Computed values

| crystal | symmetry | method | result |
|---|---|---|---|
| Li2CdGe | P6_3/mmc | DFT (r2SCAN) | V/N 18.5 Å3/atom |
| MnCoGe | P4/nmm | DFT (r2SCAN) | E_form -0.20 eV per atom |